Calculated properties

formula & symmetry & theory & longitudinal sound speed in the polycrystalline material [km/s] & transverse wave speed c$_T$ in a polycrystalline solid [km/s] & elastic Debye temperature θ$_D$ [K] & experimental value \\
\hline
Ta$_5$NbIn$_2$ & I4/mmm & PBEsol & 4.423 & 2.376 & 299.4 & - \\
SrMg5Sn2O & Cm & PBEsol & 3.866 & 1.587 & 193.2 & - \\
CoSi & R-3m & PET-OMat-S (machine-learned potential) & 6.113 & 2.353 & 359.4 & CoSi (P213): Debye temperature 510 K (calorimetric) \\
UBi & Fm-3m & PET-OMat-S (machine-learned potential) & 2.632 & 1.308 & 136.8 & - \\